First-principles data

- cubic TaGaO4 (F-43m): HSE (remark: doubtful: it includes the strain energy of another functional's geometry) energy of formation -2.5 eV per atom
- ZrGa2-type Al2Ti: EAM (force field) (remark: without LO-TO splitting) top optical phonon 399 cm⁻¹
- tetragonal MnSrAs (P4/nmm): rVV10 (remark: not the ground state) volume 24 Å³ per atom
- BaLu2Se4 (Fd-3m): RS-DDH calculated band gap 3.5 eV
- Mg5ZnO6 (P-3m1), at 10 GPa: GGA-PBEsol volume 9 Å³ per atom
- monoclinic Ba2ICl3 (Cm): r²SCAN mean electronic relative permittivity 3.164, long-wavelength refractive index (mean over directions) 1.779
- cubic Cs3TeO4F (P-43m), +3% biaxial strain in the (111) plane: HSEsol+SOC calculated band gap 4.9 eV
- Cd2Ga2S5 (P-3m1), on the lattice of Mg2Ga2S5: rVV10 (remark: without LO-TO splitting) top optical phonon 444 cm⁻¹